Calculated properties

Calculations on the reaction O-H* + Hf(NO3)4 → O-Hf(NO3)3* + HNO3 on a-SiO2 with a surface OH coverage of 4.1 per nm² (1.45 nm² of surface per supercell) with r2SCAN+rVV10 (remark: not checked against measurements; one patch of a glass that a learned potential made; the slab has a lower form) yield an E(adsorbed products) − E(separated reactants) of -1.02 eV, an overall reaction energy, separated reactants to separated products of -0.33 eV, an overall energy change from isolated reactants to isolated products (with annealing of the surface) of -0.50 eV and a byproduct desorption energy, E_des of 0.69 eV. Calculations on Ce-doped polar orthorhombic HfO2 (Pca2₁) with Ce on 6.25% of cation sites (Hf30Ce2O64 SQS (one configuration), (111) film strained biaxially by +1%, collective polarization reversal with role reversal of polar and spacer layers) with r²SCAN (remark: not checked against measurements; another path to the same state is lower) yield a ΔEsw (switching barrier) of 50.1 meV per formula unit. With HISS, we obtain for an O vacancy near the interface of amorphous Al2O3 on amorphous In3GaZn2O8 (0.4 Å into the amorphous Al2O3 from interface 1, at a site bonded to 3 Al) (remark: one site in one model; not converged with the cell's size; a lower structure may be missing; the same calculation in HSE06 missed its lab check) an effective correlation energy U_eff at charge state +1 of -2.15 eV. Calculations on a Zn atom (bonded to 4 O; 3.77 Å from the defect) at interstitial H (charge +1; as a hydroxyl; nearest metals Zn at 2.4 Å, In at 2.7 Å, In at 2.9 Å, Zn at 2.9 Å and In at 2.9 Å) in InGaZnO4 in the amorphous phase with HSE06 on r2SCAN geometries (remark: such values missed their lab check; a learned potential made the glass; includes a lasting rearrangement of the glass) yield a ⁶⁷Zn quadrupolar coupling constant C_Q of 26.6 MHz. With ωB97X-D3(BJ), we obtain for the gas-phase addition Ta((CH3)3CN)(N(CH3)2)3 + BH3 → TaH(BH2NC(CH3)3)(N(CH3)2)3 a Hirshfeld charge of Ta in the first reactant of 0.67 e, a separation between the B and H atoms of the second reactant's reacting bond of 1.20 Å, a B-H Mayer BO (reacting bond, reactant 2) of 0.98 and a Hirshfeld partial charge on the B atom of the second reactant of 0.18 e. Calculations on the reaction O-H* + MoCl5 → O-MoCl4* + HCl at a full inhibitor layer of ethanol (bound by EtOH + OH* → C2H5O* + H2O; 5.9 per nm²), less one molecule per cell, on a-HfO2 with a surface OH coverage of 6.7 per nm² (1.19 nm² periodic slab, gas held at 10 Pa) with transition-state theory on r2SCAN+rVV10 (remark: not checked against measurements; from a constrained structure, not a true saddle; one patch of a glass that a learned potential made; with estimated vibrations) yield a log10 of the reactive sticking coefficient at 400 °C of -4.0. Calculations on a wurtzite-type AlN(0001) capacitor with Si-terminated CoSi2(001) electrodes at zero bias (8 cation layers thick, fluorite-structure CoSi2 strained to match the film, single domain with abrupt interfaces) with PBEsol with a finer k-mesh on r2SCAN+rVV10 geometries (remark: the same calculation in HSE06 missed its lab check; an electrode reconstructed) yield an n-type Schottky barrier with polarisation pointing away from the interface of 1.14 eV, an electron barrier Φe at the interface with positive bound polarization charge of 2.21 eV, a p-type SBH (polarization away from the interface) of 3.11 eV and an EF − EV at the interface that the polarisation points towards of 2.04 eV. Calculations on H loss from adsorbed cyclopentadienyl to give cyclo[CCHCHCHCH]* and H* on Rh(111) with r2SCAN+rVV10//rev-vdW-DF2 (remark: not checked against measurements; the slab's lower magnetic state isn't used) yield an energy of reaction with all species adsorbed separately of 0.66 eV. Calculations on the gas-phase ion-pair formation e⁻ + Zr(MeCp)Me → Zr(MeCp)⁺ + CH3⁻ + e⁻ with ωB97M-V//ωB97X-D3(BJ) (remark: not checked against measurements) yield a 0 K thermochemical threshold energy of 8.33 eV. With r²SCAN, we obtain for As at a substitutional site in diamond-cubic Ge (using measured cell parameters, net charge +1) (remark: such values missed their lab check; one k-point can split like atoms by about 0.3 eV) an average change in germanium 2p binding energy from its perfect-crystal value for 4 atoms 2.5 Å from the defect center (initial-state approximation) of 0.60 eV and an average change in germanium 2p binding energy from its perfect-crystal value for 12 atoms 4.0 Å from the defect center (initial-state approximation) of 0.24 eV. Calculations on polar orthorhombic (Pca21) Hf0.5Zr0.5O2 with Lu on 12.5% of the cation sites and Nb on 12.5% of the cation sites (stress-free, one quasi-random Hf12Zr12Lu4Nb4O64 cell, uniform polarization reversal with the polar and spacer layers swapping roles) with GGA-PBEsol (remark: not checked against measurements; another path to the same state is lower) yield a ΔEsw (switching barrier) of 76.6 meV per formula unit. Calculations on the reaction N-H* + SiH(NMe2)3 → N-SiH(NMe2)2* + HNMe2 (first ligand exchange) on AlN(10-10) with NH2 on every surface Al and H on every surface N, one per atom (slab model with a 0.93 nm² lateral cell) with r2SCAN+rVV10 (remark: other bonds change too) yield a Si-N internuclear distance across the new bond in the optimized product structure of 1.70 Å. Calculations on the reactant complex of the gas-phase oxidative addition RhCl(PF3)2 + H2O → RhH(OH)Cl(PF3)2 (singlet) with ωB97M-V//ωB97X-D3(BJ) (remark: not checked against measurements) yield a H(298 K) − ΣH(free reactants, 298 K) of -103.6 kJ mol⁻¹. Calculations on Ag incorporated on the Ga sublattice in wurtzite GaN [P6_3mc] (q = -2, defect density 1×10²⁰ cm⁻³, RTA at 300 K, without phonon-carrier scattering) with r2SCAN + T-matrix and Boltzmann transport (remark: this method missed its lab check on dopants that give free carriers; the defect's scattering is probably a little low) yield a frequency at which the cumulative κL reaches 50% of its total of 2.3 THz and a mean free path below which phonons carry 50% of the heat of 240 nm. With transition-state theory on r2SCAN+rVV10, we obtain for bis(cyclopentadienyl)ruthenium adsorbed on a full inhibitor layer of acetylacetone (enol) (bound by Hacac + NH2* → C5H7O2* + NH3; 3.4 per nm²) on amorphous Si3N4 surface with 4.3 NH2 nm⁻² and 4.3 NH nm⁻² (1.16 nm² periodic slab, gas held at 10 Pa) (remark: not checked against measurements; one patch of a glass that a learned potential made; the slab has a lower form; with estimated vibrations) a base-10 logarithm of the equilibrium fractional coverage of the intact adsorbate at 250 °C, without reactions of -7.1. Calculations on Ta(NMe2)5 adsorbed on bare bixbyite In2O3(111) (coverage 0.56 per nm², intact) with ωB97M-V//r2SCAN+rVV10 (remark: not checked against measurements; partly dissociated, with a bond stretched by over 18%) yield an E_ads (negative for stable adsorption) of -2.39 eV. Calculations on a free-standing (011) film of 8 cation layers cut from antipolar orthorhombic (Pbca) Hf0.5Zr0.5O2 (indexed on a 10.0 × 5.2 × 5.1 Å cell, Hf and Zr in alternate planes, bare) with r2SCAN+rVV10 (remark: not checked against measurements) yield a ⟨dM–O⟩ for μ_2-O at the lower-E_vac surface of 2.01 Å, a ⟨q_Bader⟩ of O bound to 2 cations at the lower-E_vac surface of -1.27 e, a ⟨dM–O⟩ for μ_3-O at the lower-E_vac surface of 2.14 Å and a ⟨q_Bader⟩ of O bound to 3 cations at the lower-E_vac surface of -1.32 e. Calculations on an O vacancy in a stack of monoclinic HfO2(010) between TiN(001) electrodes with 7.5 more O per nm² (1.6 Å from the electrode's outer plane at interface 1, at a site bonded to 1 Hf + 1 Ti, 9.4×10¹³ per cm²) with HSE06 (remark: one site in one model; only metastable here) yield a defect-to-electrode electron transfer (Bader charge analysis) of 0.92. With r2SCAN+rVV10, we obtain for Cd adatom on pristine freestanding monolayer h-BN (relaxed adsorption geometry) a q_Bader(Cd) of 0.03 e, a Hirshfeld spin moment of Cd of 0.00 μB, a N↑ − N↓ of 0 μB, a r_min(Cd–N) of 3.60 Å and a r_min(Cd–B) of 3.60 Å. Calculations on the etch step (*Ge)2SiF2 + HF(g) + H2O(g) → (*Ge)SiF3 + *GeH + H2O(g) (HF breaking the Si-Ge back bond, with H2O as the proton's relay; once the site has reacted with 1 HF) on 2×1-reconstructed Si0.5Ge0.5(100) surface, one H per dimer atom (initial first coordination shell of one Si: F at 1.60, 1.60 Å and Ge at 2.37, 2.37 Å, in-plane cell area 1.22 nm²) with ωB97M-V//r2SCAN+rVV10 with a CCSD(T) cluster correction (remark: not checked against measurements; one random arrangement of the alloy) yield a total binding energy of the two co-adsorbed molecules before reaction (negative if bound) of -0.76 eV, an overall reaction energy, separated reactants to separated products of -1.11 eV, an E(adsorbed products) − E(separated reactants) of -1.22 eV and a reaction energy of the product desorption step of 0.11 eV. Calculations on SrHg [Pm-3m] with r2SCAN + Boltzmann transport with electron-phonon scattering (remark: this method missed its lab check) yield a resistivity due to electron-phonon scattering at 295 K of 17.4 μΩ-cm and a phonon-limited electron mean free path at 295 K, calculated as ρλ divided by the phonon-limited resistivity of 7.82 nm. With transition-state theory on r2SCAN+rVV10, we obtain for the reaction O-[C4H12NSi]* + HfCl4 → O-HfCl3* + [C4H12NSi]Cl at a full inhibitor layer of bis(dimethylamino)dimethylsilane (bound by SiMe2(NMe2)2 + H* → SiC4H12N* + C2H7N; 3.1 per nm²) on amorphous Ta2O5 with 4.7 OH per nm² (1.27 nm² cell, gas at 10 Pa) (remark: not checked against measurements; one patch of a glass that a learned potential made; the slab has a lower form; with estimated vibrations) a log10 of the attempt frequency for reaction from the adsorbed state in s⁻¹ at 250 °C of 10.8 and a common logarithm of the forward reaction rate coefficient (per second, from the adsorbed state) at 250 °C of -4.3. Calculations on the dissociation of adsorbed CH3NCH into adsorbed CH2NCH and H on Ir(111) with optB88-vdW//rev-vdW-DF2 (remark: the same calculation in rev-vdW-DF2 missed its lab check) yield a transition-state energy relative to the adsorbed reactant of 0.92 eV. With HSE06 (relaxed in HSE06), we obtain for the N_O defect in a-In-Ga-Zn-O with a cation ratio of In:Ga:Zn = 1:3:2 (O position, pre-defect bond distances (Å): 1.79 (Ga), 1.94 (Zn), 2.10 (Zn), 2.41 (In), EC − EF = 0, ref. ½N2 and ½O2) (remark: a learned potential made the glass; not checked against measurements, and a related check on crystals missed; one site in one model; includes a lasting rearrangement of the glass) a formation energy at charge +1 of 5.73 eV. With B2GP-PLYP-D3(BJ)//ωB97X-D3(BJ), we obtain for the gas-phase dissociation AlCl(OH) → Al(OH) + Cl (remark: not checked against measurements) a BDE(0 K) of 2.99 eV. Calculations on C on N's site in h-BN [P63/mmc] (at the measured lattice, charge 0, spin 1/2, about D3h symmetry, nucleus: B with 3 N at 1.44 to 1.45 Å, 3.85 Å from the atom with the most spin, mean of 6 alike) with HSE06 (remark: in a test radical the isotropic part was over 25% off the all-electron value) yield an isotropic ¹¹B hyperfine coupling constant of -1.50 MHz and a dipolar hyperfine coupling T of ¹¹B (A∥ = a_iso + 2T) of 0.38 MHz. Calculations on the reaction C4H12NSi* + H2O → C4H13NOSi + H* at a full inhibitor layer of bis(dimethylamino)dimethylsilane (bound by SiMe2(NMe2)2 + H* → SiC4H12N* + C2H7N; 1.4 per nm²) on Cu2O(100) with 5.6 bridging OH/nm² (model of native copper oxide) (1.43 nm² periodic slab, gas held at 10 Pa) with transition-state theory on r2SCAN+rVV10 (remark: this method missed its lab check on layers' densities and losses; with estimated vibrations) yield a log10 of the attempt frequency for reaction from the adsorbed state in s⁻¹ at 250 °C of 11.7 and a common logarithm of the forward reaction rate coefficient (per second, from the adsorbed state) at 250 °C of -4.4. Calculations on the gas-phase reaction MgCpCl → MgCp + Cl with ωB97M-V//PBE0-D3(BJ) (remark: not checked against measurements) yield a bond dissociation energy at 298 K (as an enthalpy) of 483.7 kJ mol⁻¹, a Gibbs energy change on reaction at 298 K and 1 bar of 446 kJ mol⁻¹, a Gibbs energy change on reaction at 500 K and 1 bar of 419 kJ mol⁻¹ and a Gibbs energy change on reaction at 700 K and 1 bar of 392 kJ mol⁻¹. Calculations on adsorbed SiH on the Si-terminated (112) surface of tetragonal MoSi2 (slab area 1.24 × 10⁻¹⁴ cm² per cell) with rev-vdW-DF2 (remark: the surface itself rearranges; at best metastable in rev-vdW-DF2) yield a φ (coverage 12.1 nm⁻²) of 4.52 eV, a q_Bader per adsorbate (average, 12.1 nm⁻²) of -0.02 e, a φ (coverage 12.9 nm⁻²) of 4.47 eV and a q_Bader per adsorbate (average, 12.9 nm⁻²) of -0.02 e. Calculations on Ti(NH2)Br3(a) → Ti(NH)Br3(a) + H(a) on TiN(100)-N/Ti with r2SCAN+rVV10//rev-vdW-DF2 (remark: the same calculation in rev-vdW-DF2 missed its lab check) yield a transition-state energy relative to the adsorbed reactant of 1.38 eV. Calculations on B2C2Y [P4/mbm] (DFT-r2SCAN optimised crystal structure) with LAK + Boltzmann transport with a constant mean free path (remark: the same calculation in r2SCAN missed its lab check) yield a 295 K Hall concentration (unsigned, from the mean Hall coefficient) of 2.36 ×10²² cm⁻³ and a Hall-effect mobility at 295 K per nm of carrier mean free path of 1.78 cm2/V·s. Calculations on the third transition state in the aqueous cleavage of the Si-N bond of SiCl(OH)2-NHSiH3 (a cluster model of nitride with leftover Cl) by water (3 further explicit waters, in pure water, associative path; at this point: H transfer) with ωB97M-V/SMD//B3LYP-D4 yield a Si-N WBO (bond to leaving group) of 0.63, an IAO partial charge of the central Si of 1.75 e and an IAO atomic charge on the departing N atom of -1.08 e.